At the scalar-relativistic PBE0 level, a single gas-phase pair of neutral Si and Y atoms (lowest-lying state found, central collision (b = 0), energy in the centre-of-mass frame) (remark: not checked against measurements) shows a distance of closest approach (at 1000 eV) of 0.516 Å and a distance of closest approach (at 3000 eV) of 0.3403 Å.

According to transition-state theory on optB88-vdW//r2SCAN+rVV10, bis(tert-butylimido)bis(dimethylamido)molybdenum adsorbed on a full inhibitor layer of 3-hexyne (bound by hexyne → C6H9* + ½ H2; 2.8 per nm²) on bare TiN(100) (1.78 nm² cell, gas at 10 Pa) (remark: not checked against measurements; its electronic state is in doubt; with estimated vibrations) has a log10 of the equilibrium fractional coverage by the intact molecule, ignoring reactions (250 °C) of -7.3.

At the HISS level, interstitial H near the interface of Al2O3 on As-terminated In0.5Ga0.5As(001) (in In0.5Ga0.5As at a distance of 1.6 Å from its lower As-terminated (001) interface with Al2O3 (no. 2), 1-fold As-coordinated at q = +1, 1-fold at q = -1) (remark: one site in one model; a metastable level in HSE06; its depth differs with its charge; the same calculation in HSE06 missed its lab check) shows a transition level above valence band of In0.5Ga0.5As (0/-1) of 0.63 eV.

At the r2SCAN+rVV10 level, a neutral Sn atom on Si's site in H-covered Si(001)-2×1, strained by +1.5% in its plane (2.44 nm² cell) (remark: its k-points omit Γ, so the gap may be too wide) shows a highest occupied level of the slab (with Sn in the third atomic layer (between the dimer rows), relative to vacuum) of -5.00 eV, a lowest unoccupied level of the slab (with Sn in the third atomic layer (between the dimer rows), relative to vacuum) of -3.72 eV, a highest occupied level of the slab (with Sn in the third atomic layer (under a dimer row), relative to vacuum) of -5.02 eV and a lowest unoccupied level of the slab (with Sn in the third atomic layer (under a dimer row), relative to vacuum) of -3.74 eV.